First-principles data

Al2Ga2NAs2P (Cm, No. 8) by RPBE (remark: doubtful: it includes the strain energy of another functional's geometry) => alloy formation enthalpy from the Cm parent compounds Ga2Al2NP3 and Ga2Al2NAs3 23.32 meV atom⁻¹